DFT results

Crystal & Space group & Case & Theory & Remark & Result & experiment \\
\hline
La2ScPt3Si4 & P-4m2 & neutral Sc-on-Pt antisite (5-fold site), 30-atom cell, from the pure elements & r2SCAN+SOC & doubtful: it includes the strain energy of another functional's geometry & formation enthalpy 2.81 eV & - \\
Al$_5$Ga$_2$N$_7$ & Imm2 & C$_{\mathrm{N}}$ (site 2 of 4), 14.3% C substitution & r2SCAN meta-GGA & - & unit-cell edge length a 3.088 Å; b 22.05 Å; length of lattice vector c 4.509 Å; doped-site bond distance d$_{avg}$, averaged over the 4 nearest neighbours 2.007 Å; volume change per atom 2.558 % & - \\
KAuTe2 & P4/mbm & (100) surface, 16.1 Å film & WC & - & IP 5.10 eV & - \\
Al$_{12}$Sr & C2/m & - & r2SCAN meta-GGA & - & unit-cell edge length a 10.78 Å; b 9.339 Å; length of lattice vector c 5.378 Å & - \\
Sb13PSe14Te7 & R3 & - & r2SCAN+D3(BJ) & - & unit-cell edge length a 10.83 Å; length of lattice vector c 29.66 Å & - \\
AlRh$_2$Nb & - & slab model of the (110) surface, approx. thickness 8 Å, Ga instead of the outermost Al & DFT (PBEsol) & - & mean nearest-neighbour (NN) spacing 2.578 Å; z$_{max}$ − z$_{min}$ of the atomic positions 6.574 Å; shortest interatomic distance between a substituted site and the remainder of the film 2.607 Å & - \\
ordered PdTeSe$_{0.5}$S$_{0.5}$ & - & Cl$_{\mathrm{Se}}$ in a sheet, 1 of 4 replaced & DFT-LDA & doubtful: it includes the strain energy of another functional's geometry & ΔE$_{sub}$ -0.34 eV & - \\
PdIr & Fddd & - & r2SCAN+SOC & - & density of electronic states g(E) within roughly 0.4 eV on either side of the Fermi level 1.063 states/eV per atom & - \\
β1-AlCu$_3$ & - & Zr$_{\mathrm{Cu}}$ (next to 8 Cu), 1 of 24 replaced & r2SCAN meta-GGA & doubtful & ΔE$_{sub}$ 1.09 eV & - \\
HfO$_2$ & Pbcn & (100)-oriented surface, 9.8 Å slab & HSEsol+SOC & - & electron affinity (EA) 2.94 eV & HfO2 (phase not stated): electron affinity 2.5 eV \\
Ta$_2$C & P-31m & - & SG4 & - & density of electronic states g(E) within roughly 0.2 eV on either side of the Fermi level 0.357 states/eV per atom & - \\
YAgZrS4 & Imma & Bi substituting for S (next to 1 Ag, 2 Y and 1 Zr), 1 in 16 & r2SCAN meta-GGA & - & calculated widest DOS gap near the Fermi level E$_F$ 0.449 eV; calculated occupied-unoccupied gap 0.000 eV & - \\
Cu2GeTe3 & Cc & Bi substituting for Ge, 1 in 6 & BLYP & - & density of electronic states g(E) within roughly 0.4 eV on either side of the Fermi level 0.315 states/eV per atom & - \\
VMo$_3$S$_3$Se$_5$ & P3m1 & Al$_{\mathrm{Mo}}$ (site 1 of 3), 1 of 9 replaced & SevenNet-l3i5 (machine-learned potential) & doubtful: it includes the strain energy of another functional's geometry & ΔE$_{sub}$ 1.29 eV & - \\
CoLa & P6$_3$/mmc & - & SOGGA & - & density of electronic states g(E) within roughly 0.4 eV on either side of the Fermi level 0.825 states/eV per atom; spin polarization ratio near the Fermi energy -5.12 %; maximum site-projected spin moment 0.699 Bohr magnetons & - \\
HgSn$_2$Pb$_2$S$_5$ & Cm & - & HSE06 hybrid DFT & - & smallest interatomic separation 2.363 Å & - \\
In$_4$AuRh & P4/mmm & (101)-oriented surface, 7.4 Å slab & HSE06 hybrid DFT & - & calculated band gap 0.00 eV & - \\
In$_2$CuAsS$_2$ & I-4m2 & (100)-oriented surface, 8.1 Å slab & r2SCAN+D3(BJ) & - & electron affinity (EA) 4.49 eV & - \\
TaMo$_2$VS$_8$ & Pmm2 & Cr$_{\mathrm{Mo}}$ (site 2 of 2), 1 of 4 replaced & optB88-vdW & doubtful: it includes the strain energy of another functional's geometry & ΔE$_{sub}$ 0.71 eV & - \\
ScY$_2$Mg & P4/mmm & - & optPBE-vdW & - & volume 28.1 Å³ per atom & - \\
ordered Sr$_{0.5}$Ca$_{0.5}$Co$_2$N$_2$ & I422 & - & PET-OMat-S (machine-learned potential) & - & Γ-point frequency of the computational cell's topmost phonon branch 937.9 cm⁻¹ & - \\
MgHg5SeTe5 & P1 & neutral Hg vacancy (site 1 of 5), 36-atom cell & HSE06 hybrid DFT & - & calculated widest DOS gap near the Fermi level E$_F$ 0.342 eV; calculated occupied-unoccupied gap 0.000 eV & - \\
Ga$_2$Mo$_2$C & P6$_3$/mmc & Re$_{\mathrm{Mo}}$, 1 of 16 replaced & DFT (PBEsol) & doubtful & ΔE$_{sub}$ 0.66 eV & - \\
Nb$_5$HfB$_4$ & P4/m & - & r2SCAN meta-GGA & - & formation energy per atom -0.66 eV per atom & - \\